First-principles data

* SiO2(101) (α-cristobalite, 4.9 single silanols/nm²), band of the symmetric Si-H stretch of SiH2 bonded to I and O (one mode per cell) at the reacting site before the step O-SiH2I* + H2O → O-SiH2(OH)* + HI (earlier: SiH2I2 binds at O-H and loses I as HI), 1.6 nm² cell: r²SCAN+rVV10 mean length of the stretching bonds 1.472 Å, Cartesian force constant between the bond's two atoms (along the bond) 17.8 eV/Å²
* H–Si(111) (one Si–H bond per surface Si), band of the C-H stretch of CH2 bonded to C and N (the higher in wavenumber of 2 such; 3 modes per cell) at the reacting site after the step Si-H* + Hf(NEtMe)4 → Si-Hf(NEtMe)3* + HNEtMe, 1.2 nm² cell: DFT (PBEsol) (remark: the product may have lower forms) mean length of the stretching bonds 1.106 Å
* β-Si3N4(0001) with 6.0 Cl and 6.0 NH per nm², band of the antisymmetric Si-N stretch of NH bonded to two Si (mixed with the bend of NH bonded to two Si; motion of the slab's own bonds; 9 modes per cell), 1.5 nm² cell: rev-vdW-DF2 mean length of the stretching bonds 1.701 Å
* hydroxylated α-Al2O3(0001), with 15.3 bridging OH per nm², band of the O-H stretch of hydrogen-bonded OH bonded to two Al (one mode per cell) at the reacting site before the step O-H* + SiMe3(NMe2) → O-SiMe3* + HNMe2, 1.4 nm² cell: DFT (PBEsol) mean length of the stretching bonds 0.989 Å
* clean monoclinic HfO2(-111) surface, band of the symmetric N-C stretch of CH3 bonded to N (mixed with the rock of CH3 bonded to N; one mode per cell) at the reacting site after the step SiMe3(NMe2) → SiMe3* + NMe2*, 1.3 nm² cell: DFT (PBEsol) (remark: the product may have lower forms) mean length of the stretching bonds 1.471 Å
* Ge(110) surface with all other sites capped by H, band of the antisymmetric Si-Cl stretch of Cl bonded to Si (one mode per cell) at the reacting site after the step SiH2Cl2(g) → SiHCl2* + H* (at two bonded surface atoms (bare Ge and bare Ge)), 1.4 nm² cell: DFT (PBEsol) (remark: the product may have lower forms) mean length of the stretching bonds 2.063 Å